{"compound": "rhombohedral PtCo", "space_group": "R-3m", "method": "r²SCAN", "calculated band gap with SOC [eV]": 0.00, "expt.": "PtCo (P4/mmm): band gap = 0 eV (metallic, no gap)"}
{"compound": "monoclinic Ni(NH3)4(SCN)2", "space_group": "C2/m", "method": "r2SCAN+rVV10", "mean Bader basin volume V_Bader of Ni [Å³]": 9.0, "mean Bader basin volume V_Bader of C [Å³]": 11.1, "mean Bader basin volume V_Bader of N [Å³]": 16.8, "mean Bader basin volume V_Bader of H [Å³]": 3.9, "mean Bader basin volume V_Bader of S [Å³]": 30.8}
{"compound": "Cs2TlLaBr6", "space_group": "P21/c", "method": "r2SCAN+rVV10", "average volume per atom [Å³/atom]": 40.9}
{"compound": "tetragonal Ga2AgZr2", "space_group": "P4/mbm", "method": "r²SCAN", "real relative permittivity (n² − k²) at 633 nm": 2.1, "imaginary dielectric function ε2(633 nm)": 21}
{"compound": "tetragonal SnZr2GeTe2", "space_group": "P-4m2", "method": "r²SCAN", "Vzz(Zr) [×10²¹ V/m²]": -4.27, "EFG asymmetry parameter η at the Zr site": 0.34, "magnitude of e²qQ/h at the Zr site [MHz]": 18.2, "position of the highest-frequency peak in the zirconium NQR spectrum [MHz]": 5.33, "Vzz(Sn) [×10²¹ V/m²]": -23.9, "EFG asymmetry parameter η at the Sn site": 0.00}
{"compound": "NaAlO2", "space_group": "Pna21", "method": "r²SCAN", "valence-band separation Ev1 − Ev2 [eV]": 0.00}
{"compound": "Ba3Fe2RuO9", "space_group": "P-3m1", "method": "r2SCAN+U", "5d-projected local density of states at the Fermi level per eV per barium atom": 0.075, "3d-projected local density of states at the Fermi level per eV per iron atom": 0.034, "4d-projected local density of states at the Fermi level per eV per ruthenium atom": 2.34, "2p-projected local density of states at the Fermi level per eV per oxygen atom": 0.42}
{"compound": "V2RuGe", "space_group": "P21/m", "method": "r²SCAN", "formation enthalpy [eV per atom]": -0.37}